First-principles data

RPBE ΔSCF on r²SCAN+rVV10 geometries run on bare W(110) slab, surface W atom (bonded to 10 W, and to O of the adsorbate; 0.1 Å above the adsorbate-free surface's top heavy atom) beside reacted AlMe2(OiPr) (split into C4H10AlO (on W) and CH3 (on W)), adsorbed at an areal density of 0.88/nm² (remark: its lab check passed, but had no case like this; other products may be lower) finished: binding energy Eb of the tungsten 4f7/2 level with respect to the Fermi energy after calibration to one experimental line = 31.50 eV, W 4f7/2 binding energy shift relative to the substrate peak = 0.11 eV
HSE06 on r²SCAN geometries run on amorphous In2O3, In atom (bonded to 5 O at 2.01 to 2.38 Å), defect-free, quenched sample 4 (remark: such values missed their lab check, which had only other elements; a learned potential made the glass) finished: ¹¹⁵In NQCC (C_Q) = -271 MHz